Crystal & System & Method & Remark & ¹⁷O NMR quadrupolar coupling parameter C_Q [MHz] & η (EFG) \\
\hline
amorphous InGaZnO4 & O atom (neighbours Zn at 1.86 Å (which has 3 O), In at 2.04 Å (5 O), In at 2.10 Å (5 O); 3.3 Å from the defect) at an O vacancy (charge +2; the missing O was bonded to 2 In and 1 Ga; nearest metals In at 2.3 Å, Ga at 2.9 Å, In at 3.0 Å, Ga at 3.7 Å and Ga at 3.8 Å) & HSE06 on r2SCAN geometries & such values missed their lab check; a learned potential made the glass & 4.76 & 0.05 \\